Computed values

As5P3 (P1), P1 ordering, 58% unlike pairs by PET-OMAD-S+D3(BJ) (machine-learned potential) => energy relative to the P1 order with 75% unlike pairs -9.297 meV/atom